First-principles data

rutile TiO2 (space group P42/mnm), F on O's site next to F on O's site, charge +2
functional: r2SCAN meta-GGA
remark: such values missed their lab check, which had only other elements
Ti 2p binding-energy shift from the defect-free crystal in the initial-state approximation (average of 2 atoms 2.4 Å from the defect center): -0.08 eV
Ti 2p binding-energy shift from the defect-free crystal in the initial-state approximation (average of 4 atoms 2.9 Å from the defect center): -0.03 eV